Relaxed structures from a DFT study of the etch step PF3(g) → F (on 1 In) + PF2 (on 1 As) (PF3 breaking its P-F bond) on bare InAs(110)

They can include metastable forms, forms that only their symmetry keeps from distorting, and reference structures, such as a clean host or a free molecule. Many lattices were held, and may come from another functional. Learned potentials proposed many of the starting structures, and made any amorphous part.

A slab (30 As, 3 F, 30 In and 1 P atoms), relaxed in r2SCAN+rVV10 with the first 24 atoms held:
64
Lattice="12.9027 0 0 0 12.1648 0 0 0 25" pbc="T T F"
As 2.15 1.718 6.001
As 6.451 1.719 6
As 10.752 1.718 6.001
As 2.151 7.801 6
As 6.451 7.801 6
As 10.752 7.801 6
In 0 0.429 6.724
In 4.301 0.43 6.723
In 8.601 0.43 6.723
In 0 6.512 6.723
In 4.301 6.512 6.723
In 8.602 6.512 6.723
In 2.15 3.001 8.326
In 6.451 3 8.326
In 10.753 3.001 8.326
In 2.151 9.083 8.326
In 6.451 9.083 8.326
In 10.752 9.083 8.326
As 0 4.536 8.421
As 4.301 4.535 8.42
As 8.602 4.535 8.42
As 0 10.617 8.421
As 4.301 10.618 8.421
As 8.602 10.618 8.421
In 0.001 0.001 10.566
In 4.302 0.01 10.557
In 8.599 -0.001 10.569
As 2.15 1.556 10.57
As 6.452 1.56 10.569
As 10.751 1.551 10.567
In 0 6.071 10.573
In 4.298 6.071 10.572
In 8.607 6.073 10.568
As 2.149 7.624 10.56
As 6.453 7.62 10.559
As 10.754 7.628 10.562
As 0.008 4.532 12.722
As 4.295 4.538 12.727
As 8.6 4.54 12.719
As 0.002 10.616 12.706
As 4.306 10.609 12.672
As 8.603 10.622 12.716
In 2.156 2.983 12.829
In 6.447 3.004 12.816
In 10.754 3.005 12.807
In 2.154 9.084 12.789
In 6.454 9.082 12.784
In 10.753 9.087 12.792
In -0.001 0.419 14.416
In 8.602 0.436 14.418
In 4.286 6.526 14.415
In 8.606 6.525 14.41
In 12.898 6.52 14.409
In 4.305 0.338 14.459
As 2.16 1.686 15.147
As 6.444 1.715 15.129
As 10.757 1.72 15.135
As 2.141 7.824 15.134
As 6.444 7.813 15.123
As 10.753 7.82 15.131
P 4.85 10.932 16.954
F 6.368 10.81 17.282
F 4.349 9.604 17.597
F 4.441 11.91 18.099

A slab (30 As, 3 F, 30 In and 1 P atoms), relaxed in r2SCAN+rVV10 with the first 24 atoms held:
64
Lattice="12.9027 0 0 0 12.1648 0 0 0 25" pbc="T T F"
As 2.15 1.718 6.001
As 6.451 1.719 6
As 10.752 1.718 6.001
As 2.151 7.801 6
As 6.451 7.801 6
As 10.752 7.801 6
In 0 0.429 6.724
In 4.301 0.43 6.723
In 8.601 0.43 6.723
In 0 6.512 6.723
In 4.301 6.512 6.723
In 8.602 6.512 6.723
In 2.15 3.001 8.326
In 6.451 3 8.326
In 10.753 3.001 8.326
In 2.151 9.083 8.326
In 6.451 9.083 8.326
In 10.752 9.083 8.326
As 0 4.536 8.421
As 4.301 4.535 8.42
As 8.602 4.535 8.42
As 0 10.617 8.421
As 4.301 10.618 8.421
As 8.602 10.618 8.421
In 8.607 0.006 10.559
As 2.155 1.549 10.567
As 6.453 1.553 10.565
As 10.759 1.551 10.568
In 4.293 6.075 10.568
In 8.603 6.071 10.57
In 12.901 6.07 10.573
As 2.146 7.629 10.564
As 6.448 7.62 10.558
As 10.752 7.623 10.56
In 0.005 12.159 10.568
In 4.306 12.159 10.571
As 4.301 4.545 12.721
As 8.607 4.531 12.719
As 12.895 4.529 12.721
As 0.001 10.612 12.711
As 4.304 10.62 12.722
As 8.599 10.607 12.677
In 2.151 3.005 12.803
In 6.451 3.003 12.804
In 10.748 2.98 12.823
In 2.154 9.084 12.799
In 6.451 9.078 12.785
In 10.751 9.08 12.791
In 4.295 0.438 14.421
In 12.898 0.419 14.416
In 0.009 6.517 14.409
In 4.302 6.526 14.418
In 8.617 6.515 14.409
In 8.592 0.344 14.458
As 2.14 1.723 15.135
As 6.451 1.725 15.121
As 10.738 1.69 15.144
As 2.153 7.816 15.14
As 6.468 7.811 15.125
As 10.761 7.815 15.132
P 8.047 11.025 16.948
F 6.527 10.851 17.244
F 8.582 9.724 17.615
F 8.397 12.034 18.084

A slab (30 As, 3 F, 30 In and 1 P atoms), relaxed in r2SCAN+rVV10 with the first 24 atoms held:
64
Lattice="12.9027 0 0 0 12.1648 0 0 0 25" pbc="T T F"
As 2.15 1.718 6.001
As 6.451 1.719 6
As 10.752 1.718 6.001
As 2.151 7.801 6
As 6.451 7.801 6
As 10.752 7.801 6
In 0 0.429 6.724
In 4.301 0.43 6.723
In 8.601 0.43 6.723
In 0 6.512 6.723
In 4.301 6.512 6.723
In 8.602 6.512 6.723
In 2.15 3.001 8.326
In 6.451 3 8.326
In 10.753 3.001 8.326
In 2.151 9.083 8.326
In 6.451 9.083 8.326
In 10.752 9.083 8.326
As 0 4.536 8.421
As 4.301 4.535 8.42
As 8.602 4.535 8.42
As 0 10.617 8.421
As 4.301 10.618 8.421
As 8.602 10.618 8.421
In 4.305 0.009 10.558
As 2.15 1.553 10.567
As 6.455 1.557 10.57
As 10.752 1.551 10.567
In 4.304 6.07 10.572
In 8.597 6.069 10.573
In 12.896 6.073 10.569
As 2.149 7.618 10.556
As 6.451 7.626 10.563
As 10.747 7.625 10.562
In 0.001 12.163 10.569
In 8.601 12.163 10.567
As 0.002 4.536 12.716
As 4.306 4.53 12.723
As 8.593 4.532 12.725
As 0.003 10.616 12.712
As 4.303 10.609 12.672
As 8.604 10.618 12.711
In 2.153 2.997 12.811
In 6.447 2.98 12.83
In 10.75 3.004 12.807
In 2.156 9.082 12.777
In 6.454 9.082 12.796
In 10.754 9.084 12.792
In 8.598 0.425 14.419
In 12.897 0.427 14.417
In 4.316 6.516 14.413
In 8.611 6.522 14.411
In 12.901 6.522 14.406
In 4.288 0.339 14.459
As 2.149 1.715 15.128
As 6.433 1.684 15.148
As 10.748 1.72 15.137
As 2.161 7.809 15.114
As 6.459 7.817 15.137
As 10.759 7.819 15.133
P 3.716 10.919 16.94
F 2.192 10.801 17.243
F 4.203 9.585 17.581
F 4.109 11.889 18.098

A slab (30 As, 3 F, 30 In and 1 P atoms), relaxed in r2SCAN+rVV10 with the first 24 atoms held:
64
Lattice="12.9027 0 0 0 12.1648 0 0 0 25" pbc="T T F"
As 2.15 1.718 6.001
As 6.451 1.719 6
As 10.752 1.718 6.001
As 2.151 7.801 6
As 6.451 7.801 6
As 10.752 7.801 6
In 0 0.429 6.724
In 4.301 0.43 6.723
In 8.601 0.43 6.723
In 0 6.512 6.723
In 4.301 6.512 6.723
In 8.602 6.512 6.723
In 2.15 3.001 8.326
In 6.451 3 8.326
In 10.753 3.001 8.326
In 2.151 9.083 8.326
In 6.451 9.083 8.326
In 10.752 9.083 8.326
As 0 4.536 8.421
As 4.301 4.535 8.42
As 8.602 4.535 8.42
As 0 10.617 8.421
As 4.301 10.618 8.421
As 8.602 10.618 8.421
In 0.001 0 10.566
In 4.302 0.01 10.556
In 8.599 -0.001 10.569
As 2.15 1.556 10.57
As 6.453 1.559 10.568
As 10.751 1.55 10.567
In 0.002 6.071 10.573
In 4.299 6.071 10.573
In 8.608 6.074 10.568
As 2.151 7.625 10.56
As 6.455 7.62 10.558
As 10.756 7.628 10.562
As 0.013 4.53 12.722
As 4.299 4.537 12.728
As 8.603 4.539 12.717
As 0.003 10.615 12.707
As 4.307 10.612 12.672
As 8.605 10.621 12.716
In 2.161 2.982 12.829
In 6.451 3.002 12.815
In 10.758 3.004 12.806
In 2.156 9.085 12.789
In 6.455 9.082 12.784
In 10.755 9.086 12.792
In 0.006 0.419 14.417
In 8.611 0.435 14.418
In 4.289 6.525 14.416
In 8.61 6.523 14.408
In 12.9 6.519 14.408
In 4.313 0.338 14.462
As 2.166 1.685 15.148
As 6.454 1.715 15.129
As 10.764 1.721 15.136
As 2.142 7.823 15.132
As 6.448 7.812 15.121
As 10.755 7.819 15.131
P 4.891 10.92 16.929
F 6.416 10.813 17.237
F 4.413 9.581 17.565
F 4.485 11.881 18.089

A slab (30 As, 3 F, 30 In and 1 P atoms), relaxed in r2SCAN+rVV10 with the first 24 atoms held:
64
Lattice="12.9027 0 0 0 12.1648 0 0 0 25" pbc="T T F"
As 2.15 1.718 6.001
As 6.451 1.719 6
As 10.752 1.718 6.001
As 2.151 7.801 6
As 6.451 7.801 6
As 10.752 7.801 6
In 0 0.429 6.724
In 4.301 0.43 6.723
In 8.601 0.43 6.723
In 0 6.512 6.723
In 4.301 6.512 6.723
In 8.602 6.512 6.723
In 2.15 3.001 8.326
In 6.451 3 8.326
In 10.753 3.001 8.326
In 2.151 9.083 8.326
In 6.451 9.083 8.326
In 10.752 9.083 8.326
As 0 4.536 8.421
As 4.301 4.535 8.42
As 8.602 4.535 8.42
As 0 10.617 8.421
As 4.301 10.618 8.421
As 8.602 10.618 8.421
In 4.284 0.038 10.537
As 6.464 7.589 10.538
In 8.604 0.009 10.57
As 2.13 1.567 10.57
As 6.451 1.568 10.572
As 10.757 1.553 10.568
In 0.014 6.04 10.591
In 4.288 6.069 10.568
In 8.631 6.064 10.57
As 2.144 7.619 10.567
As 10.774 7.615 10.568
In -0.001 12.153 10.578
In 6.411 9.221 12.618
As 4.266 10.684 12.644
As 0.042 4.493 12.745
As 4.303 4.499 12.708
As 8.602 4.498 12.705
As 0.002 10.622 12.735
As 8.619 10.645 12.725
In 10.777 2.969 12.833
In 2.169 9.109 12.773
In 10.755 9.092 12.78
In 2.189 2.896 12.891
In 6.447 2.934 12.874
In 4.053 6.429 14.406
In 8.777 6.44 14.406
In 12.896 6.497 14.405
In 0.056 0.414 14.483
In 8.597 0.421 14.493
In 4.405 0.115 14.736
As 6.405 7.604 14.775
As 2.242 1.615 15.197
As 6.463 1.715 15.185
As 10.783 1.694 15.16
As 2.085 7.879 15.166
As 10.786 7.851 15.162
F 4.734 10.619 15.918
F 7.401 10.183 16.125
P 6.486 9.014 16.726
F 7.72 8.209 17.377

A slab (30 As, 3 F, 30 In and 1 P atoms), relaxed in r2SCAN+rVV10 with the first 24 atoms held:
64
Lattice="12.9027 0 0 0 12.1648 0 0 0 25" pbc="T T F"
As 2.15 1.718 6.001
As 6.451 1.719 6
As 10.752 1.718 6.001
As 2.151 7.801 6
As 6.451 7.801 6
As 10.752 7.801 6
In 0 0.429 6.724
In 4.301 0.43 6.723
In 8.601 0.43 6.723
In 0 6.512 6.723
In 4.301 6.512 6.723
In 8.602 6.512 6.723
In 2.15 3.001 8.326
In 6.451 3 8.326
In 10.753 3.001 8.326
In 2.151 9.083 8.326
In 6.451 9.083 8.326
In 10.752 9.083 8.326
As 0 4.536 8.421
As 4.301 4.535 8.42
As 8.602 4.535 8.42
As 0 10.617 8.421
As 4.301 10.618 8.421
As 8.602 10.618 8.421
In 4.307 0.003 10.561
As 2.151 1.547 10.563
As 10.755 1.547 10.566
As 6.457 1.552 10.567
In 4.302 6.072 10.57
In 8.598 6.07 10.571
In 12.894 6.074 10.569
As 2.147 7.619 10.558
As 6.451 7.625 10.561
As 10.746 7.628 10.564
In 0.002 12.156 10.571
In 8.603 12.158 10.569
As 0.002 4.539 12.719
As 4.305 4.527 12.717
As 8.594 4.527 12.718
As 0.004 10.615 12.719
As 4.302 10.607 12.68
As 8.602 10.616 12.716
In 2.15 2.998 12.8
In 6.447 2.979 12.823
In 10.753 3.002 12.802
In 2.155 9.076 12.785
In 6.453 9.077 12.796
In 10.755 9.084 12.798
In 8.593 0.425 14.422
In 12.894 0.43 14.419
In 0.002 6.522 14.412
In 4.316 6.508 14.41
In 8.614 6.513 14.406
In 4.286 0.345 14.46
As 2.143 1.726 15.121
As 6.431 1.693 15.145
As 10.743 1.723 15.136
As 2.167 7.807 15.123
As 6.462 7.807 15.133
As 10.757 7.813 15.136
P 3.769 11.044 16.964
F 2.253 10.879 17.282
F 4.307 9.74 17.621
F 4.144 12.05 18.095

A slab (30 As, 3 F, 30 In and 1 P atoms), relaxed in r2SCAN+rVV10 with the first 24 atoms held:
64
Lattice="12.9027 0 0 0 12.1648 0 0 0 25" pbc="T T F"
As 2.15 1.718 6.001
As 6.451 1.719 6
As 10.752 1.718 6.001
As 2.151 7.801 6
As 6.451 7.801 6
As 10.752 7.801 6
In 0 0.429 6.724
In 4.301 0.43 6.723
In 8.601 0.43 6.723
In 0 6.512 6.723
In 4.301 6.512 6.723
In 8.602 6.512 6.723
In 2.15 3.001 8.326
In 6.451 3 8.326
In 10.753 3.001 8.326
In 2.151 9.083 8.326
In 6.451 9.083 8.326
In 10.752 9.083 8.326
As 0 4.536 8.421
As 4.301 4.535 8.42
As 8.602 4.535 8.42
As 0 10.617 8.421
As 4.301 10.618 8.421
As 8.602 10.618 8.421
In 4.304 0.001 10.56
As 2.151 1.55 10.566
As 10.752 1.543 10.563
As 6.454 1.552 10.566
In -0.001 6.074 10.569
In 4.3 6.075 10.568
In 8.6 6.074 10.569
As 2.149 7.626 10.564
As 6.451 7.628 10.565
As 10.75 7.626 10.563
In 0.004 12.158 10.569
In 8.6 12.158 10.57
As 0.002 4.526 12.711
As 4.301 4.527 12.712
As 8.599 4.528 12.714
As 0.002 10.614 12.715
As 4.302 10.622 12.691
As 8.602 10.618 12.718
In 2.152 2.986 12.816
In 6.45 2.988 12.817
In 10.752 2.993 12.801
In 2.157 9.087 12.795
In 6.449 9.087 12.797
In 10.753 9.083 12.796
In -0.001 0.424 14.419
In 4.294 0.392 14.441
In 8.596 0.429 14.422
In 4.305 6.502 14.411
In 8.618 6.509 14.406
In 12.89 6.503 14.405
As 2.149 1.711 15.144
As 6.441 1.708 15.141
As 10.751 1.719 15.136
As 2.146 7.788 15.12
As 6.458 7.794 15.124
As 10.756 7.811 15.136
F 4.276 10.488 16.239
P 4.273 9.461 17.468
F 3.075 10.129 18.237
F 5.435 10.16 18.266

A slab (30 As, 3 F, 30 In and 1 P atoms), relaxed in r2SCAN+rVV10 with the first 24 atoms held:
64
Lattice="12.9027 0 0 0 12.1648 0 0 0 25" pbc="T T F"
As 2.15 1.718 6.001
As 6.451 1.719 6
As 10.752 1.718 6.001
As 2.151 7.801 6
As 6.451 7.801 6
As 10.752 7.801 6
In 0 0.429 6.724
In 4.301 0.43 6.723
In 8.601 0.43 6.723
In 0 6.512 6.723
In 4.301 6.512 6.723
In 8.602 6.512 6.723
In 2.15 3.001 8.326
In 6.451 3 8.326
In 10.753 3.001 8.326
In 2.151 9.083 8.326
In 6.451 9.083 8.326
In 10.752 9.083 8.326
As 0 4.536 8.421
As 4.301 4.535 8.42
As 8.602 4.535 8.42
As 0 10.617 8.421
As 4.301 10.618 8.421
As 8.602 10.618 8.421
In 4.301 0.007 10.559
As 10.751 1.549 10.566
As 2.149 1.553 10.569
As 6.451 1.557 10.568
In 0.003 6.07 10.572
In 4.302 6.07 10.572
In 8.605 6.073 10.568
As 2.152 7.624 10.56
As 6.455 7.622 10.559
As 10.755 7.625 10.561
In 0 12.163 10.568
In 8.598 12.163 10.569
As 0.009 4.529 12.721
As 4.297 4.533 12.724
As 8.6 4.535 12.717
As 0.001 10.614 12.709
As 4.304 10.609 12.675
As 8.603 10.621 12.717
In 2.157 2.981 12.826
In 6.447 2.998 12.815
In 10.755 3.002 12.805
In 2.152 9.082 12.791
In 6.452 9.083 12.785
In 10.752 9.084 12.792
In 0.001 0.421 14.416
In 8.605 0.433 14.421
In 4.288 6.52 14.413
In 8.61 6.52 14.408
In 12.899 6.517 14.408
In 4.307 0.34 14.461
As 2.161 1.688 15.147
As 6.446 1.713 15.131
As 10.758 1.721 15.136
As 2.143 7.818 15.133
As 6.446 7.807 15.119
As 10.754 7.816 15.131
P 4.821 10.912 16.962
F 6.331 10.762 17.319
F 4.286 9.585 17.579
F 4.408 11.885 18.111
